First-principles data

- wurtzite AlN [P6₃mc], Na on the Al site, charge +2, spin 1, about C3v symmetry, nucleus: Al with 4 N at 1.87 to 1.91 Å, 3.25 Å from the atom with the most spin, mean of 3 alike: PBEsol on HSE06 geometries (remark: the ground state is unsure; may be spin-contaminated; the isotropic part lacks core polarization) isotropic hyperfine parameter a for ²⁷Al 8.51 MHz, ²⁷Al anisotropic hyperfine constant b (A∥ = a + 2b) 0.24 MHz